Computed values

r2SCAN+rVV10 run on AlSnTe3 (P-31m), +2% biaxial strain in the (0001) plane, other dimensions held (remark: without LO-TO splitting) finished: top optical phonon = 262 cm⁻¹
BEEF-vdW run on orthorhombic YPd (Cmcm, orthorhombic) finished: density of states within about 0.2 eV of the Fermi level = 0.714 states/eV per atom, mean Fermi velocity = 4.762 10⁵ m/s